First-principles data

Q: What does LAK on r²SCAN geometries give for an O atom (bonded to 1 In, 1 Ga and 1 Zn; to 1 In, 1 Ga and 2 Zn without the defect; 2.06 Å from the defect) at interstitial H (charge +1; as a hydroxyl; nearest metals Ga at 2.4 Å, Zn at 2.5 Å, In at 2.9 Å, Zn at 2.9 Å and Zn at 3.0 Å) in a-InGaZnO$_4$ (low density, 5.24 g/cc) (remark: such values missed their lab check; a learned potential made the glass; includes a lasting rearrangement of the glass; the sign means little, as η is near 1)?
A: The C_Q(¹⁷O) is 3.89 MHz.

Task: estimate the r2SCAN result for an O atom (bonded to 3 In and 1 Zn; 3.89 Å from the defect) at interstitial H (charge -1; as a hydroxyl; nearest metals In at 2.3 Å, In at 2.4 Å, In at 2.4 Å, In at 2.8 Å and In at 2.9 Å) in amorphous In-Ga-Zn oxide (In:Ga:Zn = 3:1:2) (remark: such values missed their lab check; a learned potential made the glass; it may ionize in a larger cell; metals trap two of the electrons, and in HSE06 such forms are almost never as stable as charge +1).
Answer: C_Q(¹⁷O) -2.06 MHz and quadrupolar asymmetry parameter η$_Q$ 0.87